Computed values

| Crystal | Symmetry | System | Theory | Remark | Result |
|---|---|---|---|---|---|
| reaction in water of the HF2⁻ anion with the silicon nitride model compound Si(NH2)3-NH2 to break the Si–N bond | - | no extra explicit H2O, [etchant] = 1 M, associative mechanism | LC-ωPBE-D3(BJ)/SMD//B3LYP-D4 | this method missed its lab check; with so few waters the barrier may be far off; ωB97M-V's Si-N barriers are far below those from measured etch rates | Gibbs free energy barrier at 25 °C (largest rise from the reactants or any preceding minimum) 70.3 kJ/mol; decadic logarithm of the Eyring–Polanyi rate per bond in s⁻¹ at 25 °C with etchant at 1 mol dm⁻³ 0.5 |
| polar Pca2_1 ZrO2(001) slab between the (110) faces of two molybdenum electrodes shorted together | - | 8 cation planes thick, bcc Mo strained to fit the film, abrupt single-domain model, polarization counted from cubic fluorite, with 1/2 O removed and 1/2 F added for each outermost cation at its top interface, at the bottom electrode | PBEsol on r2SCAN+rVV10 geometries | the same calculation in r2SCAN+rVV10 missed its lab check; includes any change in the interface's bonding | electron barrier with polarization pointing away from the electrode minus that with it pointing toward the electrode 0.02 eV |
| CoCl2(10-14) plus one CoCl2 unit | - | reaction Co* + 2 Cl* + 2 Hacac(g) → Co(acac)2(g) + 2 HCl(g) at the added Co atom (originally bonded to 4 Cl), 1.49 nm² supercell | rev-vdW-DF2//r2SCAN+rVV10 | r2SCAN+rVV10 missed its lab check on which materials etch; another spin state is close in energy; its electronic state is in doubt | overall energy of reaction per atom etched 0.92 eV |
| P-4m2 phase of Si3Ge with zinc substituted for 6.25% of its germanium atoms (7.5×10²⁰ dopants per cm³) | - | non-SOC calculation, ordered alloy host at its undoped r2SCAN lattice constants, periodic neutral impurity array | HSE06 on r2SCAN geometries | not checked against measurements; the band is ill-defined at some k-points | zone-folding-corrected Fermi velocity ratio vF(doped)/vF(undoped band) 0.95; band-unfolding weight on the Fermi surface 70 %; Zn character of the band at the Fermi surface 8.7 %; fraction of the band on the replaced host atom prior to doping, at the Fermi surface 2.1 % |
| SiF2N(CH3)2* dissociation to N(CH3)2* and SiF2* on the mixed Ni/Si termination of NiSi(010) (b < a < c setting) | - | - | optB88-vdW//rev-vdW-DF2 | not checked against measurements | reaction energy E_rxn, non-interacting separate adsorbates 0.14 eV |
| gallium interstitial in amorphous Ta4N5 | - | largest interstitial voids as initial sites, relaxed, arithmetic mean over sites | r2SCAN | this method missed its lab check; a learned potential made the glass; some hops end in hardly any well; other atoms move most in some hops; some hops don't start from their lowest state; single hops understate the barrier to diffusion | Em of the easiest single hop 1.13 eV |
| reaction Ru(CH2CHCHCH2)(PhEt)(g) + 4 CH3CH2OH(g) → Ru(s) + 4 CH3CHO(g) + 6 C2H4(g) | - | PhEt: ethylbenzene | ωB97M(2) with measured sublimation enthalpies | the same calculation in ωB97M-V missed its lab check | ΔHr at 298 K 4.65 eV |
| Fe(C11H16N)2 crystal | - | molecular P21212 phase with a 2-formula-unit primitive cell | rev-vdW-DF2 | - | mean Fe-C bond length 2.049 Å; shortest intermolecular H···H distance 2.17 Å; smallest intermolecular C–H separation 2.80 Å; shortest intermolecular C···C distance 3.50 Å |
| gaseous Ga(CH2Ph)Cl2 | - | name: (benzyl)dichlorogallium | G0W0@ωB97X-D3(BJ)//ωB97X-D3(BJ) | - | BE of occupied level 1 (levels counted from the highest, degeneracies grouped) 8.9 eV |
| monoclinic InGaZnO4 | P2/m, No. 10 | V_In-Si_Ga complex, ordered-cation cell, In site, coordination number 6 (O), d_avg = 2.19 Å, M = 1 μB (q = -1), M = 0 μB (q = -2) | r2SCAN | such energies were too low in their lab check | vertical optical emission energy, conduction band to defect, charge -1 before capture 0.94 eV; vertical excitation energy from the VBM to the defect level, initial charge state -1 0.86 eV |
| amorphous Hf2Si2O5N2 | - | reaction Si-O + NH3 → Si-NH2 + H-O of one molecule with one Si-O bond, at one 1.59 Å bond picked for a low transition state, with the attacked Si bonded to 3 O and 1 N, and the leaving O to 1 Si and 1 Hf at an angle of 132° to the bond | r2SCAN+rVV10 | barely checked against measurements; a learned potential made the glass; other bonds change too; probably about 0.2 eV too low, to judge by coupled cluster on molecules; the search is unsure in glasses with a metal; the highest of 3 saddles | ETS (vs. free gas + empty glass) 0.43 eV |
| monoclinic HfO2 | - | Li_i-Si_Hf complex, ground-state configuration in each charge state | HSE06 | not checked against measurements | thermodynamic transition level ε(+1/-1) relative to the valence band maximum at a hydrostatic volumetric strain of -1.5% 4.684 eV; thermodynamic transition level ε(+1/-1) relative to the valence band maximum at a hydrostatic volumetric strain of +1.5% 4.413 eV; Fermi level above EV at which the stable charge state changes between +1 and -1, with -2% biaxial strain in the (001) plane 5.041 eV; Fermi level above EV at which the stable charge state changes between +1 and -1, with +2% biaxial strain in the (001) plane 4.120 eV; CTL (+1/-1) referenced to the valence band edge at -1% strain, uniaxial loading along [100] 4.652 eV; CTL (+1/-1) referenced to the valence band edge at +1% strain, uniaxial loading along [100] 4.425 eV |
| hafnon (HfSiO4) | - | V_Hf-Ti_Hf complex, charge -1, spin 1/2, about C1 symmetry, nucleus: Si with 4 O at 1.61 to 1.69 Å, 1.69 Å from the atom with the most spin | r2SCAN on HSE06 geometries | this charge is never the stable one; the isotropic part lacks core polarization | ²⁹Si a_iso 33.1 MHz; ²⁹Si dipolar hyperfine coupling T (A∥ = a_iso + 2T) -0.90 MHz |
| gas-phase ligand exchange SiH(N(CH3)2)3 + BH3 → SiH2(N(CH3)2)2 + BH2N(CH3)2 | - | - | ωB97X-D3(BJ) | - | length of the reacting Si–N bond in the first reactant 1.72 Å; MBO(Si–N) for the reacting bond in the first reactant 1.14; Hirshfeld atomic charge on silicon in reactant 1 0.41 e; second reactant's reacting B–H bond length 1.20 Å; B-H Mayer BO (reacting bond, reactant 2) 0.98; q_Hirshfeld(B) in reactant 2 0.18 e |
| 4H-SiC | - | vanadium on the Si site complexed with S on the C site, 4H polytype, charge 0, spin 3/2, on the quasi-cubic site of C and the quasi-cubic site of Si, about Cs symmetry, nucleus: Si with 4 C at 1.82 to 1.91 Å, 3.14 Å from the atom with the most spin, mean of 2 alike | PBEsol on HSE06 geometries | the isotropic part lacks core polarization | ²⁹Si a_iso -27.2 MHz; ²⁹Si dipolar hyperfine coupling T (A∥ = a_iso + 2T) -0.55 MHz |
| W | Im-3m | kink in the step along [1-11] on the (110) surface, unreconstructed, from the vicinal (17 14 -5) and (15 10 -3) surfaces with kinks 11.8 and 10.0 Å apart and terraces 9.2 and 8.8 Å wide, mean of its two sorts of kink | RPBE on rescaled PBEsol geometries | the same calculation in r2SCAN+rVV10 missed its lab check | formation energy per kink 416 meV; estimated mean kink–kink distance for noninteracting thermal kinks at T = 25 °C 1.5e+06 nm; estimated mean kink–kink distance for noninteracting thermal kinks at T = 200 °C 3700 nm; estimated mean kink–kink distance for noninteracting thermal kinks at T = 400 °C 180 nm |
| Ge(111), with one H on each top Ge atom | - | reaction Ge-H* + WF6 → Ge-WF5* + HF (ligand exchange on a hydrogen-ended surface), 1.25 nm² cell | transition-state theory on r2SCAN+rVV10 | not checked against measurements | log rate (base 10, s⁻¹ per free site) with the gas at 1 Torr as the initial state, at 100 °C -16.7; log rate (base 10, s⁻¹ per free site) with the gas at 1 Torr as the initial state, at 200 °C -12.8; log rate (base 10, s⁻¹ per free site) with the gas at 1 Torr as the initial state, at 300 °C -10.2; log rate (base 10, s⁻¹ per free site) with the gas at 1 Torr as the initial state, at 400 °C -8.4; log10(k/s⁻¹) from the adsorbed state at 100 °C -9.6; log10(k/s⁻¹) from the adsorbed state at 200 °C -5.1 |
| polar Pca2₁ HfO2 with cation-site fractions of 6.25% Al and 6.25% Nb | - | uniform switching through the tetragonal structure, (001) film, ε_biax = -2%, one quasirandom Hf28Al2Nb2O64 cell | r2SCAN | the same calculation in r2SCAN+rVV10 missed its lab check; the tetragonal structure is distorted; real films switch at far lower fields | intrinsic coercive field from max. dE/dP along the path, forward switching 15.4 MV/cm; intrinsic coercive field from the maximum slope of the switching path, backward 19.4 MV/cm |
| bare cubic TaN(100), distorted | - | C atom (bonded to 2 H and C, and to Ta of the surface; one of 2 alike) of intact adsorbed C2H4, coverage 0.65 per nm² | r2SCAN ΔSCF on r2SCAN+rVV10 geometries | not checked against measurements; the thin slab distorts; the surface is metastable, as it has a lower form; the slab is probably too thin, so it may be 0.4 eV off | EB(C 1s) + Φ(adsorbate-free surface) − EB(C 1s, C bonded to 2 H and C in C2H4 gas) -4.37 eV; initial-state part of the C 1s XPS chemical shift relative to carbon with 2 H and one C as bonded neighbors in C2H4 vapor (work function of the surface before adsorption added) -1.29 eV; final-state contribution ΔE_final to the C 1s BE shift from C bonded to 2 H and C in gaseous C2H4 (vacuum-referenced by adding the adsorbate-free surface's work function) -3.08 eV |
| vacant O site at the 180° domain wall lying in the (010) plane of the polar o-phase (Pca2₁) of Hf0.5Zr0.5O2 | - | with the tetragonal pattern kept and the polar layers in register, cations ordered in planes that alternate along c, at -2% biaxial strain across the polar axis, charge 0, defect at (0.25, 0.75, 0.25) of the non-polar parent's cell, 3-fold O site, one defect per 53 Å² of wall, wall moving with oxygen staying in its cation tetrahedron | LDA on r2SCAN+rVV10 geometries | not checked against measurements | overall migration barrier of the domain wall past the defect in the easier direction 0.267 eV; overall DW propagation barrier across the defect site (harder direction) 0.269 eV |
| amorphous In-Ga-Zn oxide (In:Ga:Zn = 1:3:2) | - | Ga atom (bonded to 4 O; 2.93 Å from the defect) at interstitial H (charge -1; as a hydroxyl; nearest metals Zn at 2.4 Å, Ga at 2.4 Å, In at 2.7 Å, Zn at 2.8 Å and Zn at 2.8 Å) | r2SCAN | not checked against measurements; a learned potential made the glass; metals trap two of the electrons, and in HSE06 such forms are almost never as stable as charge +1; without the cell's charged background, about 0.2 eV higher per unit of positive charge; with the core hole its sign may differ | Ga 1s binding energy shift in the initial-state approximation, relative to the Ga mean in the pristine film 0.09 eV; initial-state contribution to the Ga 1s binding energy shift, referenced to the same atom with no defect present -0.14 eV |
| a-GaZnO (Ga:Zn = 5:1) | - | nearest metal to an H on metal at interstitial H (charge -1) | r2SCAN ΔSCF | not checked against measurements; a learned potential made the glass; without the cell's charged background, about 0.2 eV higher per unit of positive charge; some sites include a lasting rearrangement of the glass; most sites probably have a lower form | Ga 2p core-level shift (CLS) averaged over 26 Ga sites and referenced to the mean Ga binding energy in the defect-free film -0.22 eV; ΔEB(Ga 2p) relative to the Ga average in the defect-free film (minimum of 26 Ga sites) -0.73 eV; Ga 2p core-level binding energy shift relative to the Ga average in the defect-free film (maximum over 26 sites where the atom is Ga) 0.27 eV; average Ga 2p BE shift for the 11 sites with 3 O and 1 H nearest neighbors (vs. the Ga mean in the defect-free film) -0.02 eV; average Ga 2p BE shift for the 13 sites with 4 O and 1 H nearest neighbors (vs. the Ga mean in the defect-free film) -0.35 eV; Zn 2p core-level shift (CLS) averaged over 6 Zn sites and referenced to the mean Zn binding energy in the defect-free film 0.03 eV |
| a-InZnO (In:Zn = 5:1) | - | In atom (bonded to 6 O; 3.82 Å from the defect) at an O vacancy holding one H (charge +1; as H on metal; the missing O was bonded to 3 In; nearest metals In at 2.1 Å, In at 2.3 Å, In at 2.4 Å, Zn at 3.1 Å and In at 3.8 Å) | LAK on r2SCAN geometries | such values missed their lab check, which had only other elements; a learned potential made the glass | ¹¹⁵In quadrupolar coupling constant C_Q 117 MHz |
| alpha-Al2O3 | - | P_i, net charge -1 e | HSE06 | - | interatomic distance r(P–Al) to the 3rd closest Al atom 2.21 Å; P–Al stretching force constant for the 3rd nearest Al atom 10.0 eV/Å²; d(P–Al) for the 4th nearest Al atom 2.21 Å; P–Al stretching force constant for the 4th nearest Al atom 12.4 eV/Å² |